Simulation summary

Q: What does DD-PBE0 on HSE06 geometries give for a F_O-H_i pair in zircon-type ZrSiO4 (charge +1, spin 1/2, about C1 symmetry, nucleus: O with 1 Si at 1.61 Å and 2 Zr at 2.21 to 2.23 Å, 2.21 Å from the atom with the most spin) (remark: this charge is never the stable one; the sign means little, as η is near 1)?
A: The e²qQ/h for ¹⁷O is -2.67 MHz.

Task: estimate the PBEsol result for Zn-doped antipolar orthorhombic Pbca ZrO2 with 3.12% Zn on the cation sites and 1.56% charge-compensating O vacancies on the O sites (clamped to the polar phase's (001) plane at -2% biaxial strain, in its own lowest orientation, one quasi-random Zr31ZnO63 cell) (remark: not checked against measurements).
Answer: ΔE vs. polar Pca21 film -35.3 meV per formula unit

Q: What does binary-encounter-Bethe (BEB) theory on G0W0 levels//ωB97X-D3(BJ) give for gaseous GeH(OMe)2 (name: hydridodimethoxogermanium) (remark: not checked against measurements)?
A: The electron-impact TICS at 70 eV is 13.4 Å², the electron-impact TICS at 100 eV is 13.2 Å², the electron-impact TICS at 200 eV is 10.6 Å², the electron-impact TICS at 500 eV is 6.29 Å² and the electron-impact TICS at 1000 eV is 3.83 Å².

Q: What does transition-state theory on rev-vdW-DF2//r2SCAN+rVV10 give for the reaction B(C2H5)3(g) + H* → B(C2H5)2* + C2H6(g) (exchange with a surface group; the molecule's C atom bonds to the surface group's H atom, and the rest of the molecule stays on the surface) at a surface N adatom on H-covered AlN(0001)-2×2 with N adatoms (1.00 nm² cell) (remark: not checked against measurements; a higher saddle may lie on the way)?
A: The decimal log of the rate constant in s⁻¹ for passing the barrier from an intermediate at 1100 °C is 9.7, the decimal log of the rate constant in s⁻¹ for passing the barrier from an intermediate at 1350 °C is 10.3 and the decimal log of the rate constant in s⁻¹ for passing the barrier from an intermediate at 1600 °C is 10.8.

Task: estimate the rev-vdW-DF2 result for the elementary step AlF2* + * → AlF* + F* on Rh(100) (remark: this method missed its lab check).
Answer: forward barrier E_a,fwd, referenced to the adsorbed reactant 0.84 eV

Task: estimate the HSE06 on r2SCAN geometries result for an O atom (bonded to 1 In and 2 Ga; 3.96 Å from the defect) at an O vacancy (charge +2; the missing O was bonded to 3 In and 1 Ga; nearest metals In at 2.1 Å, Ga at 2.2 Å, In at 2.3 Å, In at 2.6 Å and Ga at 3.4 Å) in indium gallium oxide (amorphous, 1 In per 1 Ga) (remark: such values missed their lab check; a learned potential made the glass).
Answer: ¹⁷O NMR quadrupolar coupling parameter C_Q -2.72 MHz

Q: What does optB88-vdW//rev-vdW-DF2 give for HCHO(ads) on O-precovered Mo(110) with an O areal density of 10.7 × 10^14 cm⁻² (1.12 nm² cell) (remark: the same calculation in rev-vdW-DF2 missed its lab check on clean surfaces; the layer has a lower arrangement that the search missed)?
A: The adsorption energy, with more negative values meaning stronger binding is -1.93 eV.

Q: What does r2SCAN give for a Zn atom (with a share of the trapped electrons; neighbours O at 1.97, 2.05 and 2.22 Å; nearest metal Zn at 2.34 Å; 2.39 Å from the defect) at interstitial H (charge -1; as a hydroxyl; nearest metals Zn at 2.2 Å, Zn at 2.4 Å, Zn at 2.4 Å, Zn at 2.4 Å and Zn at 2.7 Å) in gallium zinc oxide (amorphous, 1 Ga per 2 Zn) (remark: such values missed their lab check; a learned potential made the glass; metals trap two of the electrons, and in HSE06 such forms are almost never as stable as charge +1; includes a lasting rearrangement of the glass; the sign means little, as η is near 1)?
A: The ⁶⁷Zn quadrupole coupling C_Q (eQV_zz/h) is 25.9 MHz and the quadrupole asymmetry parameter η is 0.88.

Q: What does transition-state theory on rev-vdW-DF2 give for a single Ga adatom on NH-covered TiN(111) (θ_NH = 1 ML, occupying the next N layer's sites) (remark: the same calculation in r2SCAN+rVV10 missed its lab check on barriers; an idealized termination; the prefactor is assumed, and may be tenfold off)?
A: The adatom hop rate per path along the easy diffusion direction at 25 °C is 1.4e+07 s⁻¹, the adatom hop rate per path along the easy diffusion direction at 100 °C is 2.3e+08 s⁻¹, the adatom hop rate per path along the easy diffusion direction at 250 °C is 6.5e+09 s⁻¹ and the adatom hop rate per path along the easy diffusion direction at 400 °C is 4.4e+10 s⁻¹.

Task: estimate the HISS result for interstitial H near the interface of amorphous Al2O3 on bixbyite In2O3(001) (2.1 Å into the amorphous Al2O3 from interface 1, bonded to 1 O at charge +1, bonded to 1 Al at charge -1) (remark: one site in one model; shallow levels aren't counted).
Answer: stable charge state across the band gap of bixbyite In2O3 1 e

Q: What does PBEsol ΔSCF on r2SCAN+rVV10 geometries give for a surface O atom (bonded to 3 La, and to Al of the adsorbate; 0.7 Å below the adsorbate-free surface's top heavy atom) beside the adsorbed product of the step O-H* + AlEt3 → O-AlEt2* + C2H6 on (0001) face of hexagonal-phase La2O3 after hydroxylation, with OH at an areal density of 10.0 nm⁻² (coverage 0.83 per nm²) (remark: its lab check passed, but had no case like this; one of several forms of this termination; the surface is metastable, as it has a lower form; the product may have lower forms; a little less sure, as it converged slowly)?
A: The O 1s binding energy (referenced to the vacuum level of the adsorbate-free surface, calibrated to one measured line) is 532.90 eV.

Task: estimate the rev-vdW-DF2 result for an ordered monolayer of the thiol C6H5F9S (R-SH → RS* + ½ H2, R = 1H,1H,2H,2H-perfluorohexyl) on bare Ir(111) (2.62 molecules per nm², 1 per cell) (remark: this kind of calculation missed its lab check; such tilts were far too large).
Answer: tail-group tilt (from surface normal) 52 degrees

Task: estimate the HSE06+D3(BJ) result for an O vacancy near the interface of amorphous Al2O3 on SnO(001) (7.6 Å into the SnO from interface 2, at a site bonded to 4 Sn) (remark: one site in one model; one charge is only metastable; this method missed its lab check).
Answer: vertical transition level relative to the valence band maximum of SnO, q = +1 → 0 0.37 eV, ionic relaxation energy in charge state 0 after a vertical transition from charge state +1 0.44 eV, vertical transition level relative to the valence band maximum of SnO, q = 0 → +1 -0.44 eV, ionic relaxation energy in charge state +1 after a vertical transition from charge state 0 0.38 eV and mass-weighted structural difference between the equilibrium geometries in charge states +1 and 0 4.9 amu^½ Å

Q: What does RPBE at r2SCAN's lattice give for a B_Ga-Cu_Ga pair in zinc-blende gallium arsenide in F-43m (charge -1, Cs symmetry, local vibrational mode: the 3rd highest of 3)?
A: The harmonic vibrational frequency (64-site supercell, single k-point) is 484 cm^-1.

Task: estimate the HSE06-D3(BJ)//r2SCAN+rVV10 result for the reaction O-SiH2(SiH3)* + NH3 → O-SiH2(NH2)* + SiH4 (co-reactant's ligand exchange; following O-H* + Si3H8 → O-SiH2(SiH3)* + SiH4; the grafted Si is bonded to one O of the surface) on OH-terminated α-cristobalite SiO2(101) with 4.9 OH nm⁻² as single silanols (1.63 nm² cell) (remark: not checked against measurements).
Answer: E(pre-reaction complex) − E(surface) − E(gas-phase reactant) -0.76 eV, reaction energy from separated reactants to separated products -0.49 eV, overall reaction energy at the most favourable site found (isolated reactants → isolated products) -0.85 eV, E(adsorbed products before desorption) − E(separated reactants) -0.78 eV and desorption energy E_des of the gaseous product 0.30 eV

Task: estimate the rev-vdW-DF2 result for the surface reaction WOCl4_ad → WCl4_ad + O_ad on Si-terminated WSi2(112) (tetragonal phase) in the presence of 5.6 coadsorbed I per nm² (1.24 nm² cell) (remark: this method missed its lab check on clean surfaces' barriers; the surface itself rearranges; the layer rearranges into a higher form than its reference, and a lower one may exist; the layer has a lower arrangement that the search missed; the barrier may be too high, as the path starts above the reactants' lowest state; may include a further rebuilding of the surface).
Answer: forward barrier E_a,fwd, referenced to the adsorbed reactant 1.31 eV

Q: What does LDA give for a (001) MgO/ZnO superlattice in the rock-salt structure (2 and 1 cation planes in turn, stress-free, space group I4/mmm, pseudocubic axes a ≤ b) (remark: the same calculation in PBEsol on the r2SCAN+rVV10 structure missed its lab check)?
A: The ε_∞,aa is 3.78, the ion-clamped dielectric constant along b is 3.78 and the clamped-ion dielectric constant in the c direction is 3.67.

Q: What does RPBE give for Mg ad-cluster of 4 atoms on Ta(110) (lowest form found, unreacted with the surface) (remark: the same calculation in r2SCAN+rVV10 missed its lab check; a larger cell may hold a lower, longer shape)?
A: The energy per atom to break the cluster up completely into isolated adatoms on the surface is -0.01 eV, the detachment energy of one atom to an isolated adatom is 0.01 eV, the excess energy per atom relative to the bulk metal is -0.37 eV, the per-atom atomization energy of the supported cluster, to free atoms and the bare surface is 1.70 eV and the fragmentation energy, N → 2 + 2 atoms, both fragments adsorbed is 0.00 eV.

Task: estimate the HSE06 ΔSCF on r2SCAN+rVV10 geometries result for a Si atom (in C3H9Si; bonded to 3 C, and to O of the surface) of reacted SiMe3Cl (split into C3H9Si (on O) and Cl (on Zn)) on bare wurtzite ZnO(10-10) (coverage 0.75 per nm²) (remark: not checked against measurements; other products may be lower).
Answer: Si 2p3/2 core-level shift with respect to Si bound to 3 C and Cl in gaseous trimethylchlorosilane -0.78 eV

Task: estimate the B3LYP-D4/C-PCM result for the second transition state in the aqueous cleavage of the Si-N bond of Si(NH2)3-NH2 (a silicon nitride cluster model) by HF2⁻ with NH4⁺ (3 further explicit waters, etchant at 1 mol/L, its parts already together, associative path; at this point: H transfer).
Answer: absolute value of the imaginary frequency 1055 cm^-1

Q: What does HSE06 on r2SCAN geometries give for an In atom (bonded to 6 O; 3.73 Å from the defect) at an O vacancy holding two H (charge 0; as two H on metals; the missing O was bonded to 3 In; nearest metals In at 1.8 Å, In at 2.2 Å, In at 2.3 Å, In at 3.1 Å and In at 3.3 Å) in amorphous In-Zn oxide (In:Zn = 5:1) (remark: such values missed their lab check, which had only other elements; a learned potential made the glass; includes a lasting rearrangement of the glass)?
A: The quadrupole coupling constant C_Q of ¹¹⁵In is -114 MHz.

Task: estimate the ωB97M-V/SMD//B3LYP-D4 with no outer waters result for aqueous-phase [Y(C10H12N2O8)(H2O)2]− (dodecahedral, singlet, ligand bound by 2 amine N and 4 carboxyl O; ligand, in any protonation state: ethylenediaminetetraacetate).
Answer: intrinsic atomic orbital (IAO) charge of the Y atom 1.31 e, intrinsic atomic orbital charge on the ethylenediaminetetraacetate ligand -2.64 e, average intrinsic atomic orbital (IAO) charge per coordinated water molecule 0.16 e and most positive H atomic charge (IAO) 0.429 e

Task: estimate the rev-vdW-DF2//r2SCAN+rVV10 result for the etch step *RuCl3 + *Cl → RuCl4(g) (the Ru is an adatom, and takes Cl from the terrace) on RuAl(110) with 6.0 Cl per nm² on its terrace (1.00 nm² cell) (remark: not checked against measurements; a structure isn't fully relaxed; its electronic state is in doubt; r2SCAN+rVV10's magnetism here may be an artefact; the open-shell product is less sure).
Answer: E_rxn to the isolated products 4.73 eV and desorption energy (E_des) of the gas-phase product 4.68 eV

Q: What does r2SCAN-D4/SMD//B3LYP-D4 give for the aqueous cleavage of the Sn-O bond of Sn(CH3)(OH)2-OSn(OH)2CH3 (a cluster model of a tin-oxo resist) by H2O2 (keeping its O-O bond) (3 further explicit waters, etchant at 1 mol/L, a path on which the metal first binds the new group) (remark: this method missed its lab check; includes the metal's uptake of water; the metal may hold too few waters; forms with a further bridge, which can be much lower, were left out)?
A: The G(product complex) − G(separated reactants) at 25 °C is -17.8 kJ mol⁻¹.

Q: What does r2SCAN+rVV10 give for the band of the rock of CH3 bonded to C (mixed with the twist of CH2 bonded to C and Zn; the lower in wavenumber of 2 such; 2 modes per cell) at the reacting site after the step O-H* + ZnEt2 → O-ZnEt* + C2H6 on amorphous InGaZnO4 with 6.9 OH per nm² (1.2 nm² cell) (remark: one small patch, and a learned potential made the glass; noisy force constants; the product may have lower forms)?
A: The portion of the band attributable to the stated motion is 46 %.

Q: What does RPBE//rev-vdW-DF2 give for the reaction MoF6* → MoF5* + F* on Si-terminated Mo3Si(110) precovered with 7.4 Cl per nm² (1.35 nm² cell) (remark: the layer rearranges into a higher form than its reference, and a lower one may exist; it binds differently on the clean surface; the top lies below the separated reactants or products)?
A: The change in transition-state energy from the clean surface, with both energies relative to the gas is 0.66 eV.

Q: What does r2SCAN+rVV10 give for the band of the N-C stretch of CH2 bonded to C and N (mixed with the C-C stretch of CH3 bonded to C; the lower in wavenumber of 2 such; one mode per cell) at the reacting site after the step Si-H* + Hf(NEtMe)4 → Si-Hf(NEtMe)3* + HNEtMe on H-terminated Si0.5Ge0.5(100)-(2×1) (one H per dimer atom) (1.2 nm² cell) (remark: one random arrangement of the alloy; the product may have lower forms)?
A: The ω_harm is 888 cm^-1 and the harmonic wavenumber ν̃ of the deuterated analogue (D instead of H) is 738 cm^-1.

Q: What does r2SCAN-D4/SMD//B3LYP-D4 give for the aqueous cleavage of the Si-H bond of SiH-H on an edge of a ten-atom cage cut from silicon and capped with H, as on a (100) face (a cluster model of silicon) by F⁻ with NH4⁺ (3 further explicit waters, etchant at 1 mol/L, its parts already together, direct path with no adduct) (remark: this method missed its lab check; a lower path may exist)?
A: The effective activation Gibbs energy at 25 °C (maximum rise above the lowest preceding minimum, reactants included) is 86.6 kJ mol⁻¹ and the log10 of the Eyring rate constant per bond (s⁻¹) at 25 °C and 1 M preassociated etchant is -2.4.

Q: What does HSE06 give for a Zn_Al-V_Al pair in alpha-alumina in R-3c (charge -2, spin 1, about C1 symmetry, nucleus: O with 4 Al at 1.85 to 2.08 Å, 2.29 Å from the atom with the most spin)?
A: The ¹⁷O HFC principal value A_ii (lowest in magnitude) is -5.42 MHz, the ¹⁷O A-tensor eigenvalue of intermediate magnitude is -5.50 MHz, the largest-magnitude principal value of the ¹⁷O hyperfine tensor is -39.9 MHz and the core-polarization contribution to the ¹⁷O isotropic hyperfine coupling constant is 9.34 MHz.

Q: What does HSE06 give for Be on C's site next to Be on C's site in C in Fd-3m (charge +1, spin 1/2, about Cs symmetry, nucleus: Be with 6 C at 1.60 to 1.97 Å and 1 Be at 1.84 Å, part of the defect, 3.22 Å from the atom with the most spin)?
A: The smallest in absolute value of the three ⁹Be principal hyperfine couplings is 0.82 MHz, the middle in absolute value of the three ⁹Be principal hyperfine couplings is 1.69 MHz and the ⁹Be hyperfine tensor principal value of greatest absolute size is -1.93 MHz.

Task: estimate the LC-ωPBE-D3(BJ)/SMD//B3LYP-D4 result for the aqueous cleavage of the Ta-O bond of TaO(OH)2-OTaO(OH)2 (a cluster model of Ta2O5) by NH2OH (by its O) (3 further explicit waters, etchant at 1 mol/L, a path on which the metal first binds the new group) (remark: this method missed its lab check; the metal has fewer neighbors than in many solids, so may react far more easily than its film; the metal may hold too few waters; ωB97M-V's barriers on metals are below measured ones; forms with a further bridge, which can be much lower, were left out).
Answer: effective activation Gibbs energy at 25 °C (maximum rise above the lowest preceding minimum, reactants included) 63.6 kJ mol⁻¹ and log10 of the Eyring rate constant per bond (s⁻¹) at 25 °C and 1 M etchant 1.7

Task: estimate the LDA result for LaLuO3 with the perovskite structure ((110) film at -2% biaxial strain, space group Pnma) (remark: not checked against measurements).
Answer: strain energy referenced to the fully relaxed, stress-free cell 21.4 meV per formula unit and ⟨σ_∥⟩ (tension positive) -3.5 GPa